Simulation summary

According to LDA, a (11$\bar{2}$0)-oriented surface of TiZrC$_2$ [R$\bar{3}$m, rhombohedral] (9.5 Å film) has a work function of 3.69 eV.
According to PBEsol, the (10-11) surface of MoPd4 [R-3m] (4.7 Å film) has a work function of 4.94 eV.
At the r2SCAN level, a (001) film of NiRuSi (about 10 Å thick (on the ordered crystal's own axes), with Ir for the outermost Ni) shows a work function of 4.86 eV.
At the PBEsol level, a (1 1 0)-oriented surface of AgCoY$_2$ [P4/mmm, tetragonal] (7.1 Å film) shows a work function of 3.41 eV.
According to HSE06+D3(BJ), a sheet of OsOF$_3$ [Cmcm, orthorhombic] (1 layer) has a work function of 8.36 eV.
According to PBEsol, the (110) surface of Au8Ga2Sb [C2/m] (3.7 Å film) has a work function of 4.89 eV.
At the PBEsol level, the (110) surface of CaTcF6 [Fm-3m] (8.8 Å film) shows a work function of 4.88 eV.
At the HSE03 level, a (11$\bar{2}$0)-oriented surface of ZnNiPd$_2$Sc$_4$ [R$\bar{3}$m, rhombohedral] (9.2 Å film) shows a work function of 3.47 eV.
At the r2SCAN level, the (100) surface of Ti2Ni2CuAl5 [P4/mbm] (13.0 Å film) shows a work function of 4.40 eV.
According to BLYP, a (0 0 1)-oriented surface of AgPt$_5$Mg$_6$ [P2/m, monoclinic] (6.8 Å film) has a work function of 3.60 eV.
At the PBEsol level, a (11-20) film of Y$_4$C$_2$Te (about 7 Å thick (on the ordered crystal's own axes), with S for the outermost Te) shows a work function of 2.72 eV.
According to HSE06, a (1 1 0)-oriented surface of OsAcRb$_2$O$_6$ [Fm$\bar{3}$m, cubic] (6.1 Å film) has a work function of 3.27 eV.
According to r2SCAN, a (11$\bar{2}$0)-oriented surface of ScYSe$_2$ [P$\bar{3}$m1, trigonal] (9.5 Å film) has a work function of 2.80 eV.
At the r2SCAN level, the (110) surface of WNi3Zn2 [P4/mmm] (11.3 Å film) shows a work function of 4.58 eV.
According to r2SCAN, a (11$\bar{2}$0)-oriented surface of La$_2$SrP [R3m, rhombohedral] (4.1 Å film) has a work function of 2.42 eV.
According to PBEsol, a (10$\bar{1}$0)-oriented surface of InRhY [P$\bar{6}$2m, hexagonal] (12.8 Å film) has a work function of 3.36 eV.
According to r2SCAN, a (10$\bar{1}$0)-oriented surface of Zn$_6$AuPd$_2$ [P$\bar{6}$2m, hexagonal] (12.7 Å film) has a work function of 4.62 eV.
According to AM05, a (100) film of Ni$_8$Pt$_2$Fe (about 12 Å thick (on the ordered crystal's own axes), with Co for the outermost Pt) has a work function of 3.92 eV.
According to HSE06, a (110) film of Ca3Ga4Si2 (about 8 Å thick (on the ordered crystal's own axes)) (remark: doubtful: this k-mesh is coarse for a metal) has a work function of 4.06 eV.
According to MS-PBEl, a sheet of TiF [R$\bar{3}$m, rhombohedral] (1 layer) has a work function of 3.88 eV.
At the HSE06 level, a (110) film of AlCuPtMn (about 11 Å thick) shows a work function of 4.56 eV.
At the LDA level, a (1 1 0)-oriented surface of L10 NiFe (8.7 Å film) shows a work function of 4.96 eV.
At the r2SCAN+rVV10 level, a (0 1 0)-oriented surface of ScTeSe [Cmcm, orthorhombic] (21.7 Å film) shows a work function of 6.42 eV.
At the LDA level, a (11$\bar{2}$0)-oriented surface of SnTi$_2$N [R3m, rhombohedral] (9.2 Å film) shows a work function of 3.80 eV.
In experiments on Cu3Ge (Pmmn), the work function is 4.47 eV (epitaxial film on sapphire, average value, Kelvin probe force microscopy). According to PBEsol+D3(BJ), a (10$\bar{1}$1)-oriented surface of Cu$_3$Ge [P6$_3$/mmc, hexagonal] (12.2 Å film) has a work function of 4.57 eV.
According to PBEsol, the (11-20) surface of Pt2NiSi4 [R-3m] (3.8 Å film) has a work function of 4.99 eV.
In experiments on Pd2Si (P-62m), the work function is 5.1 eV. According to r2SCAN+SOC, the (111) surface of Pd2Si [Fm-3m] (13.1 Å film) has a work function of 4.46 eV.
According to PBEsol, a (1 0 0)-oriented surface of AlRu$_3$Sc$_2$ [Cmmm, orthorhombic] (8.7 Å film) has a work function of 4.32 eV.
According to LDA, a (100) film of TaSiP (about 8 Å thick (on the ordered crystal's own axes), with Nb for the outermost Ta) has a work function of 4.85 eV.
According to LDA, the (001) surface of Pb8Te [I4/mmm] (7.5 Å film) (remark: doubtful) has a work function of 4.14 eV.
According to r2SCAN, a (0 1 0)-oriented surface of Au$_4$PdSc [C2/m, monoclinic] (4.3 Å film) has a work function of 5.02 eV.
At the HSE06 level, the (11-20) surface of SrPtSb [P-6m2] (6.8 Å film) shows a work function of 3.87 eV.